Computed values

Q: What does r2SCAN give for hexagonal CaSnB (P6̄m2)?
A: The unscreened plasma energy of free electrons is 4.32 eV, the least unscreened plasma energy over polarisations is 3.91 eV, the lowest plasmon is 13.75 eV, the interband onset is 0.99 eV, the sunlight absorbed by an opaque piece is 59 % and the daylight through a 10 nm film is 57 %.

Task: estimate the r2SCAN result for monoclinic Y₃Sc₂S₇ (Cm).
Answer: bulk modulus 86 GPa

Q: What does r2SCAN+U+rVV10 give for triclinic NiV₂F₁₂ (P1̄)?
A: The gap slope with pressure is -26.2 meV/GPa, the theoretical gap slope with log volume is 0.68 eV, the theoretical least direct gap slope with log volume is 0.75 eV, the log moment slope with log volume is -0.01 and the hydrostatic bulk modulus is 25.9 GPa.

Task: estimate the r2SCAN result for Na(O2)2 (P4/mbm).
Answer: mean Bader basin volume (Na) 8.3 Å³ and mean Bader basin volume (O) 13.8 Å³

Q: What does r2SCAN give for TaNbSe3 (P21/m)?
A: The interband ε2 (3 eV) is 10 and the interband ε2 (5 eV) is 11.

Q: What does r2SCAN give for orthorhombic Na₂ReN₃ (Cmc2₁)?
A: The mean electron mass is 2.60 electron masses.

Task: estimate the r2SCAN result for tetragonal Sc₄PtGa₃ (P4/mmm).
Answer: resistivity times mean free path along worst axis 38.6 ×10⁻¹⁶ Ω m²

Task: estimate the r2SCAN+rVV10 shifted to the HSE06 gap result for monoclinic AuSbSe (C2/c).
Answer: theoretical onset above band gap 0.41 eV, onset of direct absorption at 10 per μm 1.06 eV, direct absorption at 589 nm 70 per μm and efficiency of an ideal solar cell 0.5 μm thick by direct absorption 7.8 %

Q: What does r2SCAN+rVV10 shifted to the HSE06 gap give for orthorhombic CsFe₂S₃ (Cmcm)?
A: The refractive index at long wavelengths is 2.41, the electronic permittivity is 5.80, the refractive index at 589 nm is 2.72, the birefringence at long wavelengths is 0.435, the birefringence at 589 nm is 0.632 and the onset of direct absorption at 1 per μm is 2.51 eV.

Q: What does r2SCAN give for hexagonal Zr₉W₄Ni (P6₃/mmc)?
A: The interband ε2 (0.5 eV) is 114, the interband ε2 (0.75 eV) is 64, the interband ε2 (1 eV) is 48, the interband ε2 (1.25 eV) is 39, the interband ε2 (1.5 eV) is 35 and the interband ε2 (2 eV) is 24.

Task: estimate the r2SCAN+U+rVV10 result for rhombohedral Na₃Li₃CoBr₈ (R3̄m).
Answer: quadrupole coupling size (Li) 0.0081 MHz, highest NQR line (Li) 0.0044 MHz, field gradient Vzz (Co) 7.69 ×10²¹ V/m², field gradient's asymmetry (Co) 0.00, quadrupole coupling size (Co) 78.1 MHz and highest NQR line (Co) 16.7 MHz

Q: What does r2SCAN give for monoclinic CrNiIr (P2₁/m)?
A: The energy of formation is -0.10 eV per atom.

Task: estimate the HSE06 result for triclinic C₁₀H₈ClCuN₂S (P1̄).
Answer: theoretical least direct gap 2.44 eV and theoretical band gap with spin-orbit coupling 2.36 eV

Q: What does r2SCAN give for orthorhombic LaPt₃Al₂ (Cmcm)?
A: The states at the Fermi level per eV per atom of its element (La 5d) is 0.79, the states at the Fermi level per eV per atom of its element (La 4f) is 0.088, the states at the Fermi level per eV per atom of its element (Pt 5d) is 0.23 and the states at the Fermi level per eV per atom of its element (Al 3p) is 0.43.

Q: What does r2SCAN+U give for double perovskite Ca₂CrTaO₆?
A: The distance to the next valence band of its spin is 0.16 eV.

Task: estimate the r2SCAN result for Pb4EuSb3O13 (Cm).
Answer: hole mass (along a) 2.2 m_e and hole mass (along b) 4.8 m_e